DFT results

HSE06 on r2SCAN+rVV10 geometries run on bilayer of H-WSTe (S-W-Te from the bottom) on H-WSTe (Te-W-S from the bottom) in AbA BcB stacking, site letters run upward through the stack, cations lowercase and anions uppercase (remark: not checked against measurements) finished: calculated band gap = 0.96 eV
HSE06 on r2SCAN+rVV10 geometries run on SnSe2-supported ZrSSe layer (S-Zr-Se upward) in AbC BaC registry, stacking notation starts at the bottom, capitals mark anions, common in-plane lattice imposed on the layers (remark: not checked against measurements) finished: calculated band gap = 1.41 eV
HSE06 on r2SCAN+rVV10 geometries run on polar orthorhombic (Pca21) HfO2 with La on 9.38% of the cation sites and V on 9.38% of the cation sites, stress-free, one quasi-random Hf26La3V3O64 cell, uniform polarization reversal with oxygen crossing the cation planes, through Pbcm (remark: the polar phase is strongly distorted) finished: calculated band gap (at the transition state) = 3.13 eV
HSE06 on r2SCAN+rVV10 geometries run on vacancy-compensated Sc-doped Pca2₁ ZrO2, Sc on 12.5% of cation sites and vacancies on 3.12% of O sites, in-plane lattice fixed to the polar phase's (001) plane at +2% biaxial strain, most stable orientation of this phase, one Zr28Sc4O62 special quasirandom structure (remark: not checked against measurements) finished: calculated band gap (counting any defect levels) = 5.15 eV
HSE06 on r2SCAN+rVV10 geometries run on bilayer of GaSe-type Ga2SSe (Se-Ga-Ga-S from the bottom) on HfS2 in AbC BaaB stacking, stacking notation starts at the bottom, capitals mark anions, common in-plane lattice imposed on the layers (remark: not checked against measurements) finished: calculated band gap = 1.46 eV
HSE06 on r2SCAN+rVV10 geometries run on AlN in the flat-layer P6_3/mmc-type hexagonal structure (planarity imposed), with Mg on 16.7% and Si on 16.7% of cation sites, lattice-matched in plane to wurtzite (0001), biaxially strained by 0%, one SQS supercell (Al32Mg8Si8N48) (remark: this method missed its lab check) finished: calculated band gap (counting any defect levels) = 4.31 eV
HSE06 on r2SCAN+rVV10 geometries run on polar orthorhombic (Pca21) HfO2 with Er on 6.25% of the cation sites and compensating vacancies on 1.56% of the O sites, clamped to the polar phase's (001) plane at +2% biaxial strain, in its own lowest orientation, one quasi-random Hf30Er2O63 cell (remark: not checked against measurements; 4f levels left out) finished: calculated band gap (counting any defect levels) = 5.00 eV
DFT (PBEsol) run on layered hexagonal (held flat) AlN with Li on 12.5% of the cation sites and P on 12.5% of the cation sites, stress-free, one quasi-random Al36Li6P6N48 cell (remark: the same calculation in HSE06 missed its lab check) finished: calculated band gap (counting any defect levels) = 0.40 eV